aqueous GeH2(OH)-SnH3, before any attack on the bond shown by the dash; ωB97M-V/SMD//B3LYP-D4; Wiberg bond index (WBI) for the Ge-Sn bond to the departing group: 0.94; q$_{IAO}$(central Ge): 0.60 e; IAO-derived partial atomic charge on the Sn being displaced: 0.57 e; HOMO level: -9.300 eV; LUMO energy (may be a diffuse state): 0.994 eV
second saddle point on the path by which water cleaves the Ge–Sn bond of the GeSn model compound Ge(OH)$_3$-SnH$_3$ in aqueous solution, 3 further explicit waters, in pure water, associative path; at this point: Ge-Sn breaks; ωB97M-V/SMD//B3LYP-D4; Wiberg bond index (WBI) for the Ge-Sn bond to the departing group: 0.16; q$_{IAO}$(central Ge): 1.73 e; IAO-derived partial atomic charge on the Sn being displaced: -0.19 e